First-principles data

Q: What does HSEsol+SOC give for Ir8Ni in I4/mmm (-0.75% uniaxial strain along [100])?
A: The calculated band gap is 0.00 eV.

Task: estimate the HSE06 hybrid DFT result for Mn3GaVSe8 in R3m (+1% biaxial strain in the (0001) plane) (remark: doubtful).
Answer: calculated band gap 0.00 eV

Q: What does HISS give for orthorhombic Nb3HfBe8 in Fmmm, orthorhombic?
A: The calculated band gap is 0.00 eV.

Q: What does DFT-LDA give for CO2 in Pa-3 (at 2 GPa) (remark: doubtful: the pseudopotential, basis or grid may have caused an error)?
A: The calculated band gap is 7.47 eV.